trigonal WMoN2(10-10) slab (space group P-3m1), 4.9 Å film | PBEsol | surface energy 2.05 J/m²
rhombohedral Li2Zn(11-20) slab (space group R3m), 10.0 Å film | PBE | surface energy 0.41 J/m²